First-principles data

hexagonal Al2Cd5Ti2B2 in P-6m2, no. 187 by r2SCAN -> cell volume per atom 16.8 Å³/atom